crystal & case & method & remark & activation energy of the defect's diffusivity at charge +1, 100 to 400 °C [eV] & log10 of the pre-exponential factor of the diffusion coefficient in cm²/s, q = +1, from 100 to 400 °C \\
\hline
interstitial H in amorphous InGaZnO4 of low density (4.75 g/cm³) & 168-atom sample no. 3 & r2SCAN + transition-state theory & a learned potential made the glass; the activation energy is too high, to judge by measurements & 1.53 & -1.4 \\